At the PBE+D3(BJ) level, AuScH₄ (Cmmm, #65) (in the unit cell of AuGaH₄) shows a mean nearest-neighbor separation of 1.904 Å and a ⟨d⟩ from the Sc site to its 2 NNs of 1.993 Å. According to r2SCAN+D3(BJ), ZrSSe (C2/m) (on the lattice of SnSSe) has a mean nearest-neighbor separation of 2.608 Å and a ⟨d⟩ from the Zr site to its 6 NNs of 2.631 Å. At the r2SCAN+rVV10 level, SnPBr (P3m1, #156) (in the unit cell of SnAsBr) shows a mean nearest-neighbor separation of 2.721 Å and a ⟨d⟩ from the P site to its 3 NNs of 2.558 Å. At the r²SCAN level, La₂SbO₂ (I4/mmm, #139) (in the unit cell of La₂BiO₂) shows a mean nearest-neighbor separation of 2.642 Å and a ⟨d⟩ from the Sb site to its 20 NNs of 3.936 Å. According to GGA-PBEsol, a 2D sheet of iron(II) selenide (FeSe) (in-plane strain: +0.5%, biaxial) (remark: doubtful) has a mean nearest-neighbor separation of 2.286 Å, a thickness t measured between outermost atomic centres of 2.765 Å, a minimum first-shell distance around Fe of 2.286 Å and a d_max from Fe to its first coordination shell of 2.576 Å. At the GGA-PBEsol level, olivine-type lithium magnesium phosphate (in the unit cell of LiMnPO₄) shows a mean nearest-neighbor separation of 1.715 Å and a ⟨d⟩ from the Mg site to its 6 NNs of 2.145 Å. At the GGA-PBE level, LuVN2F2 (P-4m2) (on the lattice of LuTaN2F2) (remark: doubtful) shows a mean nearest-neighbor separation of 2.003 Å. At the GGA-PBE level, a sheet of InSbTe3 (+1% uniaxial strain along a shortest lattice vector) shows a mean nearest-neighbor separation of 2.950 Å, a thickness t measured between outermost atomic centres of 7.140 Å, a minimum first-shell distance around In of 2.895 Å, a d_max from In to its first coordination shell of 3.295 Å and a resulting in-plane strain in the transverse direction of -0.483 %.